First-principles data

HSEsol run on Au2ScMg(10-10) surface (space group P6_3/mmc), 11.8 Å film finished: work function Φ = 4.0 eV
PBEsol+SOC run on Fe2RhAu (space group I4/mmm), (100) surface, 5.7 Å film finished: work function Φ = 4.9 eV
TM run on Hf2O(001) surface (space group Pnnm), 7.9 Å film finished: work function Φ = 3.4 eV
r2SCAN run on Hf3VS4Se4 (space group Pm), sheet, 1 layer finished: work function Φ = 6.0 eV